Computed values

Q: What does DFT (r2SCAN) give for ScZr5Rh6 (Cmmm)?
A: The formation energy per atom is -0.8 eV per atom.

Q: What does DFT (r2SCAN) give for Sc2CuAl (Amm2)?
A: The formation energy per atom is -0.3 eV per atom.

Q: What does DFT (r2SCAN) give for BaYMg4 (F-43m)?
A: The formation energy per atom is -0.1 eV per atom.

Task: estimate the r²SCAN+rVV10 result for C10H14AgNO6S (P21).
Answer: formation energy per atom -0.4 eV per atom

Task: estimate the DFT (r2SCAN) result for LiSn(CO3)(PO4) (P21/m).
Answer: formation energy per atom -2.0 eV per atom

Task: estimate the DFT (r2SCAN) result for LaPdBN (P4/nmm).
Answer: formation energy per atom -1.1 eV per atom

Q: What does DFT (r2SCAN) give for BaAg4In6 (P-6m2)?
A: The formation energy per atom is -0.2 eV per atom.

Q: What does r²SCAN+rVV10 give for C3H5BrN2O (P21/c)?
A: The formation energy per atom is -0.2 eV per atom.

Q: What does r²SCAN+rVV10 give for Rb2Au2ZrSe4 (C222)?
A: The formation energy per atom is -1.0 eV per atom.

Task: estimate the DFT (r2SCAN) result for CsSbPoO6 (Imma).
Answer: formation energy per atom -1.3 eV per atom

Task: estimate the r²SCAN+U+rVV10 result for K3Mo2Br9 (P63/m).
Answer: formation energy per atom -1.4 eV per atom

Q: What does r²SCAN+U give for SrLaNiO4 (I4mm)?
A: The formation energy per atom is -2.7 eV per atom.

Task: estimate the DFT (r2SCAN) result for Nb4W5 (I4/mmm).
Answer: formation energy per atom 0.0 eV per atom

Q: What does r²SCAN+U give for CaLaMnMoO6 (Pc)?
A: The formation energy per atom is -2.8 eV per atom.

Q: What does r²SCAN+rVV10 give for PbGa2UCl8 (P2/m)?
A: The formation energy per atom is -1.5 eV per atom.

Task: estimate the DFT (r2SCAN) result for VMnNi6 (P4/mmm).
Answer: formation energy per atom -0.2 eV per atom

Q: What does DFT (r2SCAN) give for potassium heptafluoroprotactinate(V) (C2/c)?
A: The formation energy per atom is -3.8 eV per atom.

Task: estimate the DFT (r2SCAN) result for Hf2S3 (R-3).
Answer: formation energy per atom -1.7 eV per atom

Q: What does DFT (r2SCAN) give for Mo7Cr (R-3m)?
A: The formation energy per atom is 0.1 eV per atom.

Task: estimate the r²SCAN+rVV10 result for C8H12N8O5 (P-1).
Answer: formation energy per atom -0.5 eV per atom

Q: What does DFT (r2SCAN) give for Hf2FeCo (Fm-3m)?
A: The formation energy per atom is -0.3 eV per atom.

Q: What does r²SCAN+rVV10 give for PuHCl3 (P-1)?
A: The formation energy per atom is -2.0 eV per atom.

Q: What does DFT (r2SCAN) give for Tb3Ru2Ge3 (Cmcm)?
A: The formation energy per atom is -0.8 eV per atom.

Q: What does r²SCAN+rVV10 give for C6H5N2NaO6 (C2)?
A: The formation energy per atom is -0.5 eV per atom.